First-principles data

- α-quartz SiO2 in P3221, interstitial F next to interstitial H, charge +1, spin 1/2, about C1 symmetry, nucleus: F with 1 Si at 1.63 Å, part of the defect, 2.08 Å from the atom with the most spin: PBEsol on HSE06 geometries (remark: HSE06, which gave the structure, may spread the hole too far; in a test radical the isotropic part was over 25% off the all-electron value) ¹⁹F isotropic hfc constant 120 MHz, b(¹⁹F) in A∥ = a + 2b 302 MHz
- 4H-SiC in P63mc, vacancy of Si next to interstitial F, 4H polytype, charge -2, spin 1/2, on the quasi-cubic site of Si, about Cs symmetry, nucleus: F with 1 C at 1.42 Å, part of the defect, 2.37 Å from the atom with the most spin: DD-PBE0 on HSE06 geometries ¹⁹F isotropic hfc constant 86.6 MHz, b(¹⁹F) in A∥ = a + 2b 64.5 MHz, atomic spin population (Voronoi partitioning) 0.040 electrons